DFT results

gaseous BMe(OH)2, name: dihydroxy(methyl)borane by ωB97M-V//ωB97X-D3(BJ) (remark: not checked against measurements) → vertical ionization energy 11.84 eV, adiabatic ionization energy 10.51 eV